We ran HSE06@PBE on GaIn5P6 (P3m1) and found that its calculated minimum direct energy gap is 1.158 eV.
We ran AM05 on BaCa3O4 (Cmmm) and found that its calculated E_g is 2.77 eV.
When GeIn2O6Zn (P4/mmm) is calculated with DFT (PBEsol), the cell volume per atom is 10.9 Å³ per atom.
When La2NiO6Ti (R-3) is calculated with PET-OMat-S (machine-learned potential), the cell volume per atom is 12.3 Å³ per atom.
When Nb2Se (P4/nmm) (-1% biaxial strain in the (001) plane) is calculated with r2SCAN+D3(BJ), the near-Fermi-level density of states (DOS, window half-width ≈ 0.2 eV) is 0.628 states/eV per atom, the elastic strain energy is 4.283 meV atom⁻¹ and the average in-plane stress (σ_xx + σ_yy)/2 (tensile > 0) is -3.590 GPa.
We ran HSE06 hybrid DFT on IrPt5 (C2/m) (at 16 GPa) and found that its near-Fermi-level density of states (DOS, window half-width ≈ 0.2 eV) is 0.977 states/eV per atom.
We ran r2SCAN+D3(BJ) on CS2 (Pnma) and found that its directional harmonic mean hole mass ⟨1/m_h*⟩⁻¹ is 1.603 m_0.
When CaCuFeGe2 (I-4m2) is calculated with PBEsol+SOC (remark: not the ground state), the magnetic moment is 0.42 μB/atom.
We ran HSE06 hybrid DFT on As2Be (C2/c) (at 16 GPa) (remark: doubtful) and found that its effective mass of electrons is 0.34 m_0.
We ran HSE06 hybrid DFT on Se5Tl2 (C2/m) and found that its calculated E_g is 0.85 eV.
We ran DFT-LDA on SrMoO3 (Imma) (-1.6% biaxial strain in the (001) plane) and found that its near-Fermi-level density of states (DOS, window half-width ≈ 0.4 eV) is 0.377 states/eV per atom.
We ran PET-OMat-S (machine-learned potential) on CsKPbZn (Ama2) and found that its formation enthalpy is -0.13 eV atom⁻¹.
We ran RPA@r2SCAN on Na4BaAs2 (R-3m) and found that its formation enthalpy is -0.76 eV atom⁻¹.
When SeSr (Pm-3m) (on the lattice of BaSe) is calculated with GLLB-SC, the effective mass of electrons is 0.44 m_0.
We ran PET-OMAD-S+D3(BJ) (machine-learned potential) on SnBiSe3 (R-3) and found that its cell volume per atom is 26.5 Å³ per atom.
We ran SevenNet-l3i5 (machine-learned potential) on AlGa3NSb3 (R3m) and found that its formation enthalpy is 0.02 eV atom⁻¹.
When AlAs7In6 (R3m) is calculated with PET-OMAD-S (machine-learned potential), the formation enthalpy is -0.22 eV atom⁻¹.
We ran r2SCAN meta-GGA on MgZnIn2 (R-3m) and found that its crystal density is 6.038 g/cc, its nearest-neighbor distance averaged over all atoms is 2.905 Å, its lattice constant a is 3.374 Å, its c-axis lattice parameter is 26.72 Å and its ⟨d_NN⟩ (Mg site, 12-fold coordination) is 3.222 Å.
When CCuNS (P6_3mc) is calculated with DFT (PBEsol), the median energy of optical transitions is 4.995 eV.
When KRbSeZn (F-43m) is calculated with HSE06 hybrid DFT, the lowest optical-branch frequency at the BZ center (negative for an imaginary mode) is 55.82 cm⁻¹.
When B19 PdTi (-3.6% uniaxial strain along [100]) is calculated with HSE06 hybrid DFT, the near-Fermi-level density of states (DOS, window half-width ≈ 0.2 eV) is 0.705 states/eV per atom, the Fermi-surface average of v_F is 3.852 10⁵ m/s, the elastic strain energy is 11.41 meV atom⁻¹ and the applied uniaxial stress (σ > 0 for tension) is -6.779 GPa.
When MgLa2GeO6 (R-3) is calculated with TM (remark: doubtful), the directional harmonic mean hole mass ⟨1/m_h*⟩⁻¹ is 1.745 m_0.
We ran HSEsol on BaSrZn2 (R3m) and found that its near-Fermi-level density of states (DOS, window half-width ≈ 0.2 eV) is 0.732 states/eV per atom and its Fermi-surface average of v_F is 3.445 10⁵ m/s.
We ran LAK on ZrCuF6 (Fm-3m) (on the lattice of ZrAuF6) and found that its magnetic moment is 0.12 μB/atom.
When H16O4P2Sn6 (P-1) (+0.75% biaxial strain in the (100) plane) is calculated with optB88-vdW, the calculated minimum direct energy gap is 2.724 eV.
When D022 VNi3 (I4/mmm) is calculated with r2SCAN meta-GGA, the near-Fermi-level density of states (DOS, window half-width ≈ 0.2 eV) is 0.610 states/eV per atom and the Fermi-surface average of v_F is 2.922 10⁵ m/s.
We ran DFT (PBEsol) on HfTaV2Ge2 (P4mm) and found that its formation enthalpy is -0.56 eV atom⁻¹.
When CuF6Sb (P3m1) is calculated with DFT (PBEsol) (remark: doubtful), the total energy with respect to the R-3-ordered phase is 46.07 meV atom⁻¹.
When FeGaIn (Pmmm) is calculated with MACE-MPA-0 (machine-learned potential) (remark: without LO-TO splitting), the ω_max(Γ) is 234 cm⁻¹.
When CsI5Zn2 (C2) is calculated with SCAN, the formation enthalpy is -1.11 eV atom⁻¹.
We ran r2SCANh on H3LiO2 (C2/m) (-1.5% biaxial strain in the (001) plane) and found that its calculated E_g is 6.57 eV.
We ran HSE06+D3(BJ) on S2Se4TaTi2 (P3m1) and found that its near-Fermi-level density of states (DOS, window half-width ≈ 0.2 eV) is 0.200 states/eV per atom.